At the PBEsol on HSE06 geometries level, C on Al's site next to Cl on O's site in alpha-Al2O3 (R-3c) (charge +1, spin 1/2, about C1 symmetry, nucleus: O with 1 C at 1.35 Å and 2 Al at 1.87 to 2.17 Å, 1.35 Å from the atom with the most spin) shows a Fermi contact hyperfine coupling a_iso of ¹⁷O of -20.1 MHz, an anisotropic part b of the ¹⁷O hyperfine interaction (A∥ = a_iso + 2b) of -10.2 MHz, a ¹⁷O NQCC of -8.27 MHz and a spin-up minus spin-down electron count in the atom's Voronoi cell of 0.057 electrons. According to r²SCAN on HSE06 geometries, the complex formed by substitutional Ge on the Y site and substitutional Ca on the Y site in C-type Y2O3 (charge +2, spin 1, on the Y site with 6 O at a mean 2.28 Å and the Y site with 6 O at a mean 2.28 Å, about C1 symmetry, nucleus: O with 2 Y at 2.24 to 2.29 Å and 1 Ca at 2.38 Å, with the most spin) (remark: in a test radical the isotropic part was over 25% off the all-electron value) has a Fermi contact hyperfine coupling a_iso of ¹⁷O of -44.1 MHz and an anisotropic part b of the ¹⁷O hyperfine interaction (A∥ = a_iso + 2b) of -58.6 MHz.